r2SCAN meta-GGA predicts that Sc₆FeSn₂ (P6̄2m) has a states at the Fermi level per eV per atom of its element (Sc 3d) of 0.29, a states at the Fermi level per eV per atom of its element (Fe 3d) of 0.17, a states at the Fermi level per eV per atom of its element (Sn 5s) of 0.003 and a states at the Fermi level per eV per atom of its element (Sn 5p) of 0.16.
r2SCAN+rVV10 predicts that C10H14AuF3N5O2P (P-1) has a formation energy of -0.42 eV per atom.
r2SCAN meta-GGA predicts that Cu₁₀Al₃ (P6₃/m) has a states at the Fermi level per eV per atom of its element (Cu 3d) of 0.11 and a states at the Fermi level per eV per atom of its element (Al 3p) of 0.45.
r2SCAN+rVV10 predicts that Cs₂HgTl₂Te₂ (C2/m) has an energy above hull of 100 meV/atom, a cohesive energy of 2.35 eV/atom, a density of 6.37 g/cm³ and a formation energy with spin-orbit coupling of -0.610 eV/atom.
r2SCAN meta-GGA gives Sc6Rh5Pd (Immm) a permittivity at 633 nm (ε1) of -5.5 and a permittivity at 633 nm (ε2) of 11.
r2SCAN meta-GGA gives YTa₄C₄ (I4/m) a wavelength (dip in reflectance) of 560 nm and a reflectance (dip in reflectance) of 49 %.
r2SCAN+rVV10 gives InGeTe₃ (P2₁/m) a colour CIELAB (L*) of 73, a colour CIELAB (a*) of 0.00, a colour CIELAB (b*) of -1 and a colour CIELAB (C*) of 1.
r2SCAN shifted to the HSE06 gap gives Ag₂GeTeO₆ (P3̄1c) a refractive index at 589 nm (across c) of 2.09 and a refractive index at 589 nm (along c) of 2.16.
r2SCAN+U gives Ag₂FeO₄ (Fddd) a quadrupole coupling size (O) of 6.16 MHz and a highest NQR line (O) of 1.76 MHz.
r2SCAN meta-GGA gives Ir-193 Mossbauer data on Sr₂IrGa₃ (P6₃/mmc) an isomer shift against Ir metal (Ir) of 0.00 mm/s.
r2SCAN meta-GGA predicts that Ba₂Hg(BO₃)₂ (C2/m) has an electron density of states mass of 0.62 m_e, an effective density of conduction states at 300 K of 1.2e+19 per cm³, a distance to the next conduction band of 2.67 eV, a hole mass of 1.4 m_e, a hole density of states mass of 5.1 m_e and an effective density of valence states at 300 K of 2.9e+20 per cm³.
r2SCAN meta-GGA gives RhAuGe2 (R-3m) a resistivity times mean free path along worst axis of 21.2 ×10⁻¹⁶ Ω m².
r2SCAN meta-GGA predicts that La₃Co₂Ga₂N₃ (I4/mmm) has a mean Bader basin volume (La) of 20.4 Å³, a mean Bader basin volume (Co) of 14.3 Å³, a mean Bader basin volume (Ga) of 15.3 Å³ and a mean Bader basin volume (N) of 15.8 Å³.
r2SCAN meta-GGA gives VPd₉Sb₂ (P4/mmm) a computed band gap of 0.00 eV.
r2SCAN+rVV10 gives Tl₃PrY₂Te₆ (C2/m) an electron mass (along a) of 0.42 m_e, an electron mass (along b) of 0.46 m_e and an electron mass (normal to the ab plane) of 4.2 m_e.
r2SCAN meta-GGA gives Fe₄Ir₅Ga (P4/mmm) a states at the Fermi level of 0.25 per eV per atom.
r2SCAN+rVV10 predicts that BaAs (P6̄m2) has a bulk modulus of 36 GPa.
r2SCAN+rVV10 predicts that SrYAuTe₂Se (Cmcm) has a hole mass (along a) of 0.19 m_e, a hole mass (along b) of 0.57 m_e and a hole mass (along c) of 1.3 m_e.
r2SCAN+rVV10 predicts that NpI₂Br₂ (P2/m) has an electrons per atom (filled shells, Np 6d) of 2.2, an electrons per atom (filled shells, Np 5f) of 4.0, a band centre from the valence band top (filled shells, Np 5f) of -0.93 eV, an electrons per atom (filled shells, I 5p) of 5.1, a band centre from the valence band top (filled shells, I 5p) of -1.06 eV and an electrons per atom (filled shells, Br 4p) of 5.2.
r2SCAN+rVV10 gives Li₃YU₂Te₆ (C2/m) a volume of 29.4 Å³ per atom.
r2SCAN+U gives Na2LiMnF6 (P21/c) a field gradient Vzz (Na) of -0.60 ×10²¹ V/m², a field gradient's asymmetry (Na) of 0.24, a quadrupole coupling size (Na) of 1.50 MHz, a highest NQR line (Na) of 0.758 MHz, a field gradient Vzz (Li) of -0.188 ×10²¹ V/m² and a field gradient's asymmetry (Li) of 0.34.
r2SCAN meta-GGA gives MnTi₂Te₄ (C2/m) a site moments (Mn) of 4.30 μB and a site moments (Ti) of -0.73 μB.
r2SCAN meta-GGA gives Fe2Pd8Cu (C2/m) a mean Bader charge (Fe) of 0.82 e, a mean Bader charge (Pd) of -0.24 e and a mean Bader charge (Cu) of 0.27 e.
r2SCAN meta-GGA predicts that Eu₂RuRh₄B₄ (Fmmm) has a states at the Fermi level of 0.63 per eV per atom.
r2SCAN meta-GGA predicts that PdCu4Au5 (P4/mmm) has an elastic constant (C11) of 177 GPa, an elastic constant (C12) of 146 GPa, an elastic constant (C13) of 156 GPa, an elastic constant (C33) of 167 GPa, an elastic constant (C44) of 73.8 GPa and an elastic constant (C66) of 50.3 GPa.
r2SCAN shifted to the HSE06 gap predicts that MgPdF₄ (Cmmm) has an onset of direct absorption at 1 per μm of 4.18 eV, a computed onset above band gap of 0.22 eV, an onset of direct absorption at 10 per μm of 4.35 eV, a direct absorption at 589 nm of 0.00 per μm and an efficiency of an ideal solar cell 0.5 μm thick by direct absorption of 0.0 %.
r2SCAN+rVV10 predicts that ordered Cd₀.₅Zn₀.₅Se (Pnma) has a volume of 24.3 Å³ per atom.
r2SCAN meta-GGA gives Sc₅Mg₂Rh₂Pt (P4/mbm) a states at Fermi level with spin-orbit coupling of 0.85 per eV per atom and a cohesive energy with spin-orbit coupling of 4.59 eV/atom.
r2SCAN+rVV10 shifted to the HSE06 gap gives Ba₂Ca₂Bi₂S (I4/mmm) a refractive index at 589 nm (across c) of 3.99 and a refractive index at 589 nm (along c) of 3.83.
r2SCAN+rVV10 predicts that TiSnO3 (I4/m) has a mean Bader basin volume (Ti) of 7.0 Å³, a mean Bader basin volume (Sn) of 23.5 Å³ and a mean Bader basin volume (O) of 13.1 Å³.
r2SCAN+rVV10 predicts that Pd₂SnTe₃ (P3̄m1) has a mean Bader charge (Pd) of -0.30 e, a mean Bader charge (Sn) of 0.65 e and a mean Bader charge (Te) of -0.02 e.
r2SCAN meta-GGA gives Sc₂PdGa (P4/mmm) a formation energy of -0.79 eV per atom.